At the r2SCAN+rVV10 level, the etch step (*Ge)(*GeH)(*Si)SiH + HF(g) + H2O(g) → (*Ge)(*GeH)(*Si)SiF + H2(g) + H2O(g) (HF replacing H, with H2O as the proton's relay) on Si0.5Ge0.5(100)(2×1) with one H per dimer atom (reactant-state bonds at one Si centre: r(Si–H) = 1.49 Å, r(Si–Si) = 2.36 Å, r(Si–Ge) = 2.40/2.45 Å, cell area = 1.22 nm²) (remark: one random arrangement of the alloy) shows a lower limit of the imaginary vibrational frequency at the transition state of 268 cm⁻¹.
According to HSE06 on r2SCAN geometries, an O atom (bonded to 2 In and 2 Zn; 3.94 Å from the defect) at an O vacancy holding two H (charge 0; as two H on metals; the missing O was bonded to 3 In and 1 Zn; nearest metals Zn at 2.1 Å, In at 2.2 Å, In at 2.3 Å, In at 2.5 Å and Zn at 3.1 Å) in amorphous oxide with a metal composition of In:Ga:Zn = 4:2:3 (remark: such values missed their lab check; a learned potential made the glass) has a ¹⁷O quadrupole coupling constant (C_Q) of -2.17 MHz.
At the r2SCAN+rVV10 level, the reaction La-O + H2O → La-OH + H-O of one molecule with one La-O bond in LaAlO3 glass (at one 2.5 Å bond picked as typical, with the attacked La bonded to 8 O, and the leaving O to 1 Al and 3 La at angles of 92°, 98° and 104° to the bond, before the molecule comes) (remark: a learned potential made the glass) shows a q_Bader(attacked La) of 2.16 e and a Bader charge q(O) of the leaving atom of -1.51 e.
At the PBE0-D3(BJ)//ωB97X-D3(BJ) level, gaseous CoHCl(CO)2(NO) (remark: spin-contaminated) shows a singlet–triplet gap (ET − ES) of 39.7 kJ/mol.
At the rev-vdW-DF2 level, Ni(tmeda)Cl adsorbed on Ni/Si-terminated NiSi(111) (tmeda: tetramethylethylenediamine) shows a net Bader charge of the adsorbate of -0.67 e, a work function change upon adsorption at one adsorbate per 1.54 nm² of -1.45 eV and a highest harmonic wavenumber of the adsorbate of 3069 cm⁻¹.
According to r2SCAN on r2SCAN+rVV10 geometries, one N2 molecule in Si36O75H6 model of amorphous SiO2 with a 1:6 OH-to-Si ratio (most stable location in one simulation box, center-to-nearest-atom distance in undisturbed glass: 3.08 Å, shortest contact: N···H 2.91 Å) (remark: not checked against measurements; the glass is a bond-switching model) has a gas insertion energy E_ins (w.r.t. the free gas, negative for binding) of -0.03 eV.
According to GGA-PBEsol, wurtzite GaN with Mg on 8.33% of the cation sites and Si on 8.33% of the cation sites ((0001) film at 0% biaxial strain, one quasi-random Ga40Mg4Si4N48 cell) (remark: not checked against measurements) has a longitudinal wave velocity along the c axis at constant electric displacement of 8.06 km s⁻¹.
According to RPBE//rev-vdW-DF2, C2H4_ads → CH2CH_ads + H_ads on silicon-terminated TaSi2(10-12) has a barrier height from the adsorbed reactant to the transition state of 0.77 eV and an Ea,app (from the gas-phase reactant) of 0.40 eV.
At the GGA-PBEsol level, Heusler GaHfNi2 (r2SCAN-relaxed structure) shows a Fermi velocity averaged over the Fermi surface of 3.90 ×10⁵ m/s.
According to HSE, a substitutional P impurity at the O site (P_O) in monoclinic HfO2 (space group P21/c) (charge 0, spin 1/2, on the O site with 3 Hf at a mean 2.08 Å, about C1 symmetry, nucleus: P with 4 Hf at 2.42 to 2.78 Å and 3 O at 2.59 to 2.76 Å, part of the defect and with the most spin) (remark: this charge is never the stable one) has a Voronoi spin population of the atom of 0.622 electrons, a s contribution to the site's PAW-sphere spin magnetisation of 0.013 electrons, a net p-electron spin within the atom's projector augmented-wave sphere of 0.364 electrons and a d-orbital spin population in the atom's PAW sphere of 0.005 electrons.
According to ωB97M-V//ωB97X-D3(BJ), gaseous CuCl(SMe2) (name: chloro(dimethyl sulfide)copper) has a cation relaxation energy (E_relaxed − E_neutral geometry) of -0.11 eV.
At the ωB97M(2)//PBE0-D3(BJ) level, the gas-phase reaction HfCp2Cl2 → HfCpCl2 + Cp (remark: not checked against measurements) shows a bond dissociation enthalpy at 298 K of 403.8 kJ/mol.
At the r2SCAN+rVV10 level, the etch step HBr(g) → Br (on 1 Ti) + H (on 1 O) (HBr splitting its H-Br bond, starting over Ti and O) on hydroxylated anatase TiO2(001), with 4.7 terminal OH per nm² (surface unit cell of 1.28 nm²) (remark: not checked against measurements) shows an activation energy from the adsorbed state of 0.14 eV, an ETS relative to the separated reactants of -0.14 eV, an Ea,rev of 0.40 eV and an overall barrier (largest rise from any state to a later one) of 0.14 eV.
At the r2SCAN+rVV10 level, the removal of one surface atom as NO(g) on initially bare TiN(100), after replacing 1.4 N per nm² by 2 O each (0.71 nm² cell) (remark: not checked against measurements; a rebuilt layer, which a real surface needn't reach; an upper bound) shows a removal energy of the most easily removed site found, with surface species providing any ligands of 7.99 eV.
According to HSE06 (relaxed in HSE06), amorphous InGaZnO4 containing an O_i defect (where the defect of charge 0 is a peroxide species, first O coordinated to Ga at 1.94 Å and In at 2.21 Å, second to In at 2.10 Å and Zn at 2.17 Å) (remark: a learned potential made the glass; not checked against measurements, and a related check on crystals missed; one site in one model) has an effective electron correlation energy (U) of -0.57 eV.
At the GGA-PBEsol level, a random distribution of P on the Ta sublattice of Ta (space group Im-3m) (6.0 for every 100 atomic sites of the perfect crystal) shows a ρ of 16.5 g/cm3 and a relative volume difference from the pristine crystal with the same number of sites (uncertain by 0.5 percentage points or more) of -1.6 %.
According to r2SCAN+rVV10//rev-vdW-DF2, the reaction Mo((CH3)3CNH)(NH)* → Mo((CH3)3CNH)N* + H* on Mo/N-terminated β-Mo2N(001) (remark: the same calculation in rev-vdW-DF2 missed its lab check) has a barrier height from the adsorbed reactant to the transition state of 1.27 eV.
According to RPBE, Si vacancy in OsSi (space group Pm-3m) (remark: the same calculation in r2SCAN missed its lab check on diffusion in compounds) has an Em of 1.88 eV and a diffusion activation energy Q, E_f + Em, stoichiometric composition at 300 °C of 2.85 eV.
At the HSE06-D3//r2SCAN+rVV10 level, Hf(NMe2)4 adsorbed on a free monolayer of MoS2, with one top S in 16 missing (coverage 0.72 × 10¹⁴ cm⁻², molecular state) (remark: not checked against measurements; the gap nearly closes, so it's sensitive to the cell and method) shows an E_slab+ads − E_slab − E_ads,free of -1.18 eV.
According to r2SCAN ΔSCF on r2SCAN+rVV10 geometries, a surface Cu atom (bonded to 9 Cu, and to Si of the adsorbate; level with the adsorbate-free surface's top heavy atom; Cu-Cu 2.48 to 2.58 Å, Cu-adsorbate Si 2.79 Å) beside reacted Si(nPr)Cl3 (split into C3H7Cl2Si (on Cu) and Cl (on Cu)) on adsorbate-free Cu(111) (adsorbed at a surface density of 1.14 × 10¹⁴ per cm²) (remark: its lab check passed, but had no case like this; other products may be lower) has a binding energy of the Cu 2p3/2 photoemission line (zero at the Fermi level, calibrated using one measured line) of 932.62 eV, a Cu 2p3/2 relative binding energy (substrate line set to zero) of -0.18 eV, an initial-state component of the Cu 2p3/2 binding energy shift with respect to the substrate line of -0.38 eV and a ΔBE_final(Cu 2p3/2) vs. substrate peak of 0.20 eV.
According to a collision-limit estimate on CCSD(T)//PBE0-D3(BJ), the gas-phase reaction Pt(CO)3(NH3) → Pt(CO)2(NH3) + CO (remark: not checked against measurements) has an upper-bound log10 k(p→∞) at 200 °C, with k in s⁻¹ of 12.6.
At the r2SCAN+rVV10 level, W impurity at the coincidence-matched Ru(0001)/bilayer-graphene heterointerface (most stable site, one solute atom per 0.82 nm², matched at 13:16 surface cells, rotated by 13.9°, graphene strained by -1% and -1%) (remark: an idealized interface, with no sites tried inside the graphene) shows a minimum W-Ru distance from the solute of 2.58 angstrom, a q_Bader of the W solute of 0.99 e, a Hirshfeld magnetic moment of the tungsten solute of 0.00 μ_B and a volume of the Voronoi polyhedron around the W solute of 13.4 Å3.
According to r²SCAN, a P–vacancy defect pair (P_C–V_C) in 4H-CSi (lowest-energy configuration for each charge state) (remark: not checked against measurements) has a minimum principal component of the elastic dipole tensor, charge state +2, Fermi level at the valence band maximum (positive for expansion) of 7.4 eV, a median eigenvalue of Pij for q = +2 and EF = Ev (positive = lattice expansion) of 12.7 eV and a maximum principal elastic dipole, charge +2, EF − E_VBM = 0 (positive for expansion) of 24.4 eV.
At the HISS level, F_i defect in amorphous In-Ga-Zn oxide, cation ratio In:Ga:Zn = 3:1:1 (fluoride site in the -1 state, F bound to 3 In (2.23, 2.35, 2.53 Å), EF at the CB edge, vs. ½F2) (remark: a learned potential made the glass; not checked against measurements; one site in one model) shows a formation energy in charge state -1 of -3.64 eV.